Simulation summary

formula, functional, remark, result
"Ag0.5K0.5TaO3/bismuth scandate interface, (001) orientation, at the in-plane lattice constant of Ag0.5K0.5TaO3", a dielectric-dependent hybrid+SOC, -, VBO (Ag0.5K0.5TaO3 relative to BiScO3) -0.702 eV; calculated bandgap of Ag0.5K0.5TaO3 3.584 eV; calculated bandgap of BiScO3 3.577 eV
β-Al0.25In0.5Ga1.25O3/β-Al0.25In0.25Ga1.5O3 on β-Al0.25In0.5Ga1.25O3(010), a dielectric-dependent hybrid+SOC, this method failed a lab check: barrier for holes, VBO (β-Al0.25In0.5Ga1.25O3 relative to β-Al0.25In0.25Ga1.5O3) 0.077 eV
"lanthanum scandate/Sr0.5Ba0.5TiO3 interface, (001) orientation, at the in-plane lattice constant of LaGa0.5Sc0.5O3", a dielectric-dependent hybrid+SOC, -, VBO (LaScO3 relative to Sr0.5Ba0.5TiO3) -0.312 eV; calculated bandgap of LaScO3 6.206 eV; calculated bandgap of Sr0.5Ba0.5TiO3 3.253 eV
LaScO3/SrSnO3 on SrSnO3(001), a dielectric-dependent hybrid+SOC, -, VBO (LaScO3 relative to SrSnO3) 0.649 eV; calculated bandgap of LaScO3 6.173 eV; calculated bandgap of SrSnO3 4.281 eV
GaAs/In0.1875Ga0.8125As0.3125P0.375Sb0.3125 on GaAs(001), HSE06+SOC, -, VBO (GaAs relative to In0.1875Ga0.8125As0.3125P0.375Sb0.3125) -0.333 eV; calculated bandgap of GaAs 1.304 eV
"β-Ga2O3/β-Al0.5In0.25Ga1.25O3 interface, (−201) orientation, at the in-plane lattice constant of β-Al0.5In0.25Ga1.25O3", a dielectric-dependent hybrid+SOC, this method failed a lab check: barrier for holes, VBO (β-Ga2O3 relative to β-Al0.5In0.25Ga1.25O3) -0.154 eV
"BaGe0.25Hf0.75O3/barium stannate interface, (001) orientation, at the in-plane lattice constant of NdScO3", a dielectric-dependent hybrid+SOC, -, VBO (BaGe0.25Hf0.75O3 relative to BaSnO3) 0.212 eV; calculated bandgap of BaGe0.25Hf0.75O3 6.030 eV; calculated bandgap of BaSnO3 3.632 eV
Hg0.375Zn0.625S/In0.375Ga0.625P on Ge(110), HSE06+SOC, -, VBO (Hg0.375Zn0.625S relative to In0.375Ga0.625P) -0.616 eV; calculated bandgap of Hg0.375Zn0.625S 1.799 eV; calculated bandgap of In0.375Ga0.625P 1.941 eV
"AlSb0.3125P0.6875/germanium interface, (110) orientation, at the in-plane lattice constant of GaAs", HSE06+SOC, -, VBO (AlSb0.3125P0.6875 relative to Ge) -0.871 eV; calculated bandgap of AlSb0.3125P0.6875 1.407 eV; calculated bandgap of Ge 0.711 eV
In0.0625Al0.4375Ga0.5N/Al0.5625Ga0.4375N on GaN(0001), HSE06+SOC, this method failed a lab check: barrier for holes, VBO (In0.0625Al0.4375Ga0.5N relative to Al0.5625Ga0.4375N) 0.036 eV
"potassium tantalate/lead titanate interface, (001) orientation, at the in-plane lattice constant of SrTiO3", a dielectric-dependent hybrid+SOC, -, VBO (KTaO3 relative to PbTiO3) -1.311 eV; calculated bandgap of KTaO3 3.854 eV; calculated bandgap of PbTiO3 2.410 eV
"β-Al0.25In0.25Ga1.5O3/β-Ga1.75Al0.25O3 interface, (010) orientation, at the in-plane lattice constant of β-Ga1.75Al0.25O3", a dielectric-dependent hybrid+SOC, this method failed a lab check: barrier for holes, VBO (β-Al0.25In0.25Ga1.5O3 relative to β-Ga1.75Al0.25O3) 0.017 eV